{"formula": "VSn2", "sg": "P6422", "case": "at the lattice parameters of NbSn2", "xc": "vdW-DF2", "net moment [μB per atom]": 0.16}
{"formula": "NbCo2Pb", "sg": "Fm-3m", "xc": "rMGGAC", "net moment [μB per atom]": 0.75}
{"formula": "Ni3Co4Al", "sg": "P4/mmm", "case": "at the lattice parameters of Ti3Co4Al", "xc": "DFT (LDA)", "net moment [μB per atom]": 0.95}
{"formula": "Ti3Au5", "sg": "P4/mmm", "xc": "BEEF-vdW", "net moment [μB per atom]": 0.26}
{"formula": "Er2SbSe", "sg": "R-3m", "case": "at the lattice parameters of Sc2SbSe", "xc": "hybrid DFT (HSE06)", "net moment [μB per atom]": 1.51}
{"formula": "CeYLi4In2", "sg": "P4/mmm", "case": "at the lattice parameters of CeYAg4In2", "xc": "DFT (PBEsol)", "remark": "doubtful", "net moment [μB per atom]": 0.12}
{"formula": "Ti4IrCo", "sg": "P4/mmm", "case": "[100]–[001] shear strain: +2.4%", "xc": "DFT (PBEsol)", "remark": "doubtful", "net moment [μB per atom]": 0.03}
{"formula": "Ta3WFe2", "sg": "P4/mmm", "xc": "DFT (PBEsol)", "net moment [μB per atom]": 0.22}